First-principles data

orthorhombic Cs₂Te₃Ti in Cmcm, no. 63 by r2SCAN+rVV10 → effective hole mass along the crystallographic c axis 0.17 m_0, hole effective mass along b 4.5 m_0, a-axis hole effective mass 32 m_0